Q: What does r²SCAN+rVV10 give for ZrO₂ (polar orthorhombic, No. 29) doped with Ge and Ce on 6.25% and 6.25% of the cation sites respectively (unstressed, disorder represented by a single Zr₂₈Ge₂Ce₂O₆₄ quasirandom cell)?
A: The average Bader charge of Ge is 2.49 e, the average Bader charge of Zr is 2.69 e, the average Bader charge of Ce is 2.42 e and the average Bader charge of O is -1.33 e.